DFT results

Compound  Space group  Functional  Result
NbPdAl2  P4/mmm  r2SCAN  interband part of Im ε(ω) at a photon energy of 3 eV 15; interband part of Im ε(ω) at a photon energy of 5 eV 6.7
Ca2LaInO  P4/mmm  r2SCAN  interband part of Im ε(ω) at a photon energy of 3 eV 8.7; interband part of Im ε(ω) at a photon energy of 5 eV 6.4
ordered ScTe0.5Se0.5  R-3m  r2SCAN  interband part of Im ε(ω) at a photon energy of 3 eV 4.3; interband part of Im ε(ω) at a photon energy of 5 eV 7.8
BaGeSb  P-6m2  r²SCAN+rVV10  interband part of Im ε(ω) at a photon energy of 0.5 eV 11; interband part of Im ε(ω) at a photon energy of 0.75 eV 17; interband part of Im ε(ω) at a photon energy of 1 eV 13; interband part of Im ε(ω) at a photon energy of 1.25 eV 11; interband part of Im ε(ω) at a photon energy of 1.5 eV 9.8; interband part of Im ε(ω) at a photon energy of 2 eV 13
Y4SbTe2Se  P2/m  r²SCAN+rVV10  interband part of Im ε(ω) at a photon energy of 0.5 eV 32; interband part of Im ε(ω) at a photon energy of 0.75 eV 20; interband part of Im ε(ω) at a photon energy of 1 eV 16; interband part of Im ε(ω) at a photon energy of 1.25 eV 8.8; interband part of Im ε(ω) at a photon energy of 1.5 eV 5.6; interband part of Im ε(ω) at a photon energy of 2 eV 4.2
ZnRh2Sc2  C2/c  r2SCAN  interband part of Im ε(ω) at a photon energy of 3 eV 18; interband part of Im ε(ω) at a photon energy of 5 eV 8.2
Bi2PtMg6  P-62m  r2SCAN  interband part of Im ε(ω) at a photon energy of 3 eV 15; interband part of Im ε(ω) at a photon energy of 5 eV 5.4
Ti2RhPdAl2  P-6m2  r2SCAN  interband part of Im ε(ω) at a photon energy of 0.5 eV 84; interband part of Im ε(ω) at a photon energy of 0.75 eV 71; interband part of Im ε(ω) at a photon energy of 1 eV 51; interband part of Im ε(ω) at a photon energy of 1.25 eV 34; interband part of Im ε(ω) at a photon energy of 1.5 eV 27; interband part of Im ε(ω) at a photon energy of 2 eV 22
La4Sb2N  I4/mmm  r²SCAN+rVV10  interband part of Im ε(ω) at a photon energy of 0.5 eV 36; interband part of Im ε(ω) at a photon energy of 0.75 eV 21; interband part of Im ε(ω) at a photon energy of 1 eV 12; interband part of Im ε(ω) at a photon energy of 1.25 eV 8.8; interband part of Im ε(ω) at a photon energy of 1.5 eV 6.3; interband part of Im ε(ω) at a photon energy of 2 eV 7.5
IrTa2Si2  C2/m  r2SCAN  interband part of Im ε(ω) at a photon energy of 0.5 eV 51; interband part of Im ε(ω) at a photon energy of 0.75 eV 41; interband part of Im ε(ω) at a photon energy of 1 eV 36; interband part of Im ε(ω) at a photon energy of 1.25 eV 33; interband part of Im ε(ω) at a photon energy of 1.5 eV 28; interband part of Im ε(ω) at a photon energy of 2 eV 23
Sc4IrZn  F-43m  r2SCAN  interband part of Im ε(ω) at a photon energy of 3 eV 9.0; interband part of Im ε(ω) at a photon energy of 5 eV 6.8
CdTm2Ge2  P4/mbm  r2SCAN  interband part of Im ε(ω) at a photon energy of 0.5 eV 25; interband part of Im ε(ω) at a photon energy of 0.75 eV 20; interband part of Im ε(ω) at a photon energy of 1 eV 19; interband part of Im ε(ω) at a photon energy of 1.25 eV 20; interband part of Im ε(ω) at a photon energy of 1.5 eV 21; interband part of Im ε(ω) at a photon energy of 2 eV 18
AlNi2P  P21/c  r2SCAN  interband part of Im ε(ω) at a photon energy of 3 eV 13; interband part of Im ε(ω) at a photon energy of 5 eV 12
Ni3Mg2Ge  R-3m  r2SCAN  interband part of Im ε(ω) at a photon energy of 0.5 eV 74; interband part of Im ε(ω) at a photon energy of 0.75 eV 58; interband part of Im ε(ω) at a photon energy of 1 eV 54; interband part of Im ε(ω) at a photon energy of 1.25 eV 36; interband part of Im ε(ω) at a photon energy of 1.5 eV 25; interband part of Im ε(ω) at a photon energy of 2 eV 14
Ti3Ga2N  P4132  r2SCAN  interband part of Im ε(ω) at a photon energy of 0.5 eV 48; interband part of Im ε(ω) at a photon energy of 0.75 eV 35; interband part of Im ε(ω) at a photon energy of 1 eV 30; interband part of Im ε(ω) at a photon energy of 1.25 eV 22; interband part of Im ε(ω) at a photon energy of 1.5 eV 17; interband part of Im ε(ω) at a photon energy of 2 eV 18
SnLaGe2  P4/mmm  r2SCAN  interband part of Im ε(ω) at a photon energy of 0.5 eV 134; interband part of Im ε(ω) at a photon energy of 0.75 eV 68; interband part of Im ε(ω) at a photon energy of 1 eV 35; interband part of Im ε(ω) at a photon energy of 1.25 eV 28; interband part of Im ε(ω) at a photon energy of 1.5 eV 26; interband part of Im ε(ω) at a photon energy of 2 eV 20
TaGeSi  P4/nmm  r2SCAN  interband part of Im ε(ω) at a photon energy of 3 eV 19; interband part of Im ε(ω) at a photon energy of 5 eV 17
SnCuNiSc  F-43m  r2SCAN  interband part of Im ε(ω) at a photon energy of 0.5 eV 21; interband part of Im ε(ω) at a photon energy of 0.75 eV 21; interband part of Im ε(ω) at a photon energy of 1 eV 15; interband part of Im ε(ω) at a photon energy of 1.25 eV 28; interband part of Im ε(ω) at a photon energy of 1.5 eV 24; interband part of Im ε(ω) at a photon energy of 2 eV 23
Mg2Ru2Ge  P4/mbm  r2SCAN  interband part of Im ε(ω) at a photon energy of 3 eV 14; interband part of Im ε(ω) at a photon energy of 5 eV 8.9
In4Sr5  C2/m  r2SCAN  interband part of Im ε(ω) at a photon energy of 0.5 eV 48; interband part of Im ε(ω) at a photon energy of 0.75 eV 18; interband part of Im ε(ω) at a photon energy of 1 eV 17; interband part of Im ε(ω) at a photon energy of 1.25 eV 22; interband part of Im ε(ω) at a photon energy of 1.5 eV 22; interband part of Im ε(ω) at a photon energy of 2 eV 12
Mg4Sc  I4/mmm  r2SCAN  interband part of Im ε(ω) at a photon energy of 3 eV 8.3; interband part of Im ε(ω) at a photon energy of 5 eV 1.5
Ni12CaP6  R-3m  r2SCAN  interband part of Im ε(ω) at a photon energy of 3 eV 12; interband part of Im ε(ω) at a photon energy of 5 eV 6.3
AlZr6P2  P-62m  r2SCAN  interband part of Im ε(ω) at a photon energy of 0.5 eV 42; interband part of Im ε(ω) at a photon energy of 0.75 eV 28; interband part of Im ε(ω) at a photon energy of 1 eV 31; interband part of Im ε(ω) at a photon energy of 1.25 eV 40; interband part of Im ε(ω) at a photon energy of 1.5 eV 39; interband part of Im ε(ω) at a photon energy of 2 eV 25
Ga3Rh2Ba  Cmcm  r2SCAN  interband part of Im ε(ω) at a photon energy of 0.5 eV 57; interband part of Im ε(ω) at a photon energy of 0.75 eV 58; interband part of Im ε(ω) at a photon energy of 1 eV 39; interband part of Im ε(ω) at a photon energy of 1.25 eV 26; interband part of Im ε(ω) at a photon energy of 1.5 eV 21; interband part of Im ε(ω) at a photon energy of 2 eV 14
Ca4IrIn  C2/c  r2SCAN  interband part of Im ε(ω) at a photon energy of 0.5 eV 56; interband part of Im ε(ω) at a photon energy of 0.75 eV 50; interband part of Im ε(ω) at a photon energy of 1 eV 36; interband part of Im ε(ω) at a photon energy of 1.25 eV 26; interband part of Im ε(ω) at a photon energy of 1.5 eV 19; interband part of Im ε(ω) at a photon energy of 2 eV 11
CuCaSi  P63/mmc  r2SCAN  interband part of Im ε(ω) at a photon energy of 0.5 eV 6.0; interband part of Im ε(ω) at a photon energy of 0.75 eV 5.5; interband part of Im ε(ω) at a photon energy of 1 eV 21; interband part of Im ε(ω) at a photon energy of 1.25 eV 24; interband part of Im ε(ω) at a photon energy of 1.5 eV 20; interband part of Im ε(ω) at a photon energy of 2 eV 12
HoPt2Si  Pnma  r2SCAN  interband part of Im ε(ω) at a photon energy of 3 eV 13; interband part of Im ε(ω) at a photon energy of 5 eV 8.0
CuRh4Ni  P4/mmm  r2SCAN  interband part of Im ε(ω) at a photon energy of 3 eV 15; interband part of Im ε(ω) at a photon energy of 5 eV 4.9
Zn5CuTi4  P4/mmm  r2SCAN  interband part of Im ε(ω) at a photon energy of 3 eV 16; interband part of Im ε(ω) at a photon energy of 5 eV 8.7
L12 Ga3Np  -  r2SCAN  interband part of Im ε(ω) at a photon energy of 3 eV 14; interband part of Im ε(ω) at a photon energy of 5 eV 9.7
Bi3In2Ca2  C2/m  r²SCAN+rVV10  interband part of Im ε(ω) at a photon energy of 3 eV 15; interband part of Im ε(ω) at a photon energy of 5 eV 7.8
AlAuCuSc  F-43m  r2SCAN  interband part of Im ε(ω) at a photon energy of 0.5 eV 4.5; interband part of Im ε(ω) at a photon energy of 0.75 eV 19; interband part of Im ε(ω) at a photon energy of 1 eV 23; interband part of Im ε(ω) at a photon energy of 1.25 eV 35; interband part of Im ε(ω) at a photon energy of 1.5 eV 28; interband part of Im ε(ω) at a photon energy of 2 eV 16